{"compound": "Ba6BiSe4", "space_group": "Cmcm", "method": "r2SCAN+rVV10", "d ln M/d ln V": 0.27, "bulk modulus B [GPa]": 32.4}